According to r²SCAN+SOC, Zr$_3$Ru$_2$NbN$_6$ (P3m1, trigonal) (remark: doubtful: it includes the strain energy of another functional's geometry) has an enthalpy of formation of -1.07 eV atom⁻¹.
According to hybrid DFT (HSE06), BaY (P-6m2) has an average volume per atom of 43.8 Å3/atom.
At the MACE-MPA-0 (machine-learned potential) level, Cr$_2$MoSi (Ama2, orthorhombic) shows an average volume per atom of 12.6 Å3/atom.
According to TASK, zinc-blende ZnSe (F$\bar{4}$3m, cubic) (+4.5% strain along [110], no Poisson relaxation) has a theoretical direct band gap of 2.549 eV. When ZnSe (F-43m) is measured, the band gap is 2.7 eV (p-type).
At the DFT (PBEsol) level, RbAlSe$_2$ (R$\bar{3}$m, rhombohedral) (remark: without LO-TO splitting) shows a highest optical phonon frequency at Γ of 351 1/cm.
At the TM level, Mg$_3$CdZn$_2$S$_6$ (P3m1, trigonal) (remark: doubtful: it includes the strain energy of another functional's geometry) shows an enthalpy of formation of -1.08 eV atom⁻¹.
According to AM05, Co$_2$NiIn$_3$ (P4/mmm, tetragonal) has a density of states within about 0.4 eV of the Fermi energy of 0.775 states/eV per atom, a near-E$_F$ spin polarization of -15.66 % and a max. atomic spin moment m$_s$ of 0.608 μB.
According to DFT (LDA), TaPtAl (F$\bar{4}$3m, cubic) (-1.2% [110] uniaxial strain) has an E$_{strain}$ of 1.897 meV/atom and an axial stress under uniaxial loading (tensile positive) of -2.784 GPa.
According to DFT (PBEsol), Cu$_2$ZnSiS$_2$Se$_2$ (Fmm2, orthorhombic) has a direction-averaged hole mass m$_h$ (harmonic mean) of 0.339 m0, a G$_{VRH}$ of 33.40 GPa, an aggregate Young's modulus Y (VRH) of 88.23 GPa, a ν$_H$ of 0.321 and a polycrystalline longitudinal elastic wave velocity v$_l$ of 5.124 km s⁻¹.
At the DFT (PBEsol) level, K$_2$TiRuC$_6$ (Fm$\bar{3}$m, cubic) (keeping the K$_2$TiRuO$_6$ lattice) shows a density of states within about 0.2 eV of the Fermi energy of 0.433 states/eV per atom.
At the DFT (PBEsol) level, ordered PbSe$_{0.75}$Te$_{0.25}$ (Imm2, orthorhombic) shows an average volume per atom of 36.1 Å3/atom.
According to PBEsol+SOC, Mn$_4$CN (Fdd2, orthorhombic) has a theoretical bandgap energy of 0.00 eV.